Computed values

When Mn solute at the Σ9(114)[1-10] STGB in fcc Cu (solute swapped for a Cu atom 0.6 Å from the plane of the boundary, one per 1.08 nm² of boundary area) is calculated with r2SCAN (remark: this method missed its lab check), the segregation energy from a substitutional site in bulk Cu (negative if bound) is 0.07 eV.